pair of neutral Be and Ge atoms in vacuum, lowest-lying state found, classical elastic scattering, repulsive part of the interaction, vs. relative kinetic energy by scalar-relativistic MP2 (remark: not checked against measurements) → transport cross-section σ_tr at E = 100 eV 1.92 Å², transport cross-section σ_tr at E = 300 eV 1.00 Å², transport cross-section σ_tr at E = 1000 eV 0.423 Å², transport cross-section σ_tr at E = 3000 eV 0.164 Å²
otherwise hydrogen-terminated 4H-SiC(000-1) surface with steps one bilayer high, reaction SiCl2(g) → SiCl2* (addition to dangling bonds; one Si atom bonds to the bare site) at a bare Si atom at a step's edge, with an H-terminated Si neighbour, 2.62 nm² supercell by rev-vdW-DF2//r2SCAN+rVV10 (remark: not checked against measurements) → ΔE_rxn from the separated reactants to the product -1.72 eV
amorphous ZrSiO4, reaction Zr-O + H2O → Zr-OH + H-O of one molecule with one Zr-O bond, at one 2.09 Å bond picked for a low transition state, with the attacked Zr bonded to 5 O, and the leaving O to 3 Zr at angles of 98° and 149° to the bond by transition-state theory on r2SCAN+rVV10 (remark: not checked against measurements; a learned potential made the glass; other bonds change too; the attacked bond doesn't fully break; no tunnelling or back reaction) → log10 of the pre-exponential factor in s⁻¹ at 25 °C, including the zero-point contribution 14.8, log10 of the pre-exponential factor in s⁻¹ at 400 °C, including the zero-point contribution 13.9, log10 of the pre-exponential factor in s⁻¹ at 900 °C, including the zero-point contribution 13.6
polar orthorhombic (Pca21) HfO2 with Al on 6.25% of the cation sites and compensating vacancies on 1.56% of the O sites, clamped to the polar phase's (001) plane at +3% biaxial strain, in its own lowest orientation, one quasi-random Hf30Al2O63 cell by r2SCAN+rVV10 → effective coordination number of Al 5.1, mean Al bond length 1.912 Å, effective coordination number of Hf 6.3, mean Hf bond length 2.124 Å, effective coordination number of O 3.1, mean O bond length 2.109 Å